Simulation summary

CeCl8CsPb2 (space group P2/m) by r2SCAN+U => Js 0.028 T
Fe2CoPt6 (space group Fmmm) by r2SCAN => Js 0.98 T, spin polarization P at the Fermi energy -27 %
CoFeV6 (space group P4/mmm) by r2SCAN => Js 0.090 T, spin polarization P at the Fermi energy -52 %
F15FeZr3 (space group R-3c) by r2SCAN+U => Js 0.26 T
As4Ca3Cu3O16 (space group C2) by r2SCAN+U => Js 0.033 T
CaCuGe2O6 (space group C2/c) by r2SCAN+U => Js 0.089 T
KVCl5 (space group Imm2) by r2SCAN+U+rVV10 => Js 0.052 T
TeTi5 (space group P-62m) by r2SCAN => Js 0.015 T, spin polarization P at the Fermi energy 3 %
HgO8P2Pu (space group C2/m) by r2SCAN => Js 0.25 T
VFe3Co2 (space group C2/m) by r2SCAN => Js 1.74 T, spin polarization P at the Fermi energy -2 %
BiGaY4 (space group C2/c) by r2SCAN => Js 0.18 T, spin polarization P at the Fermi energy 34 %
Li4Pu3Se8Zr (space group R-3m) by r2SCAN => Js 0.50 T, spin polarization P at the Fermi energy 100 %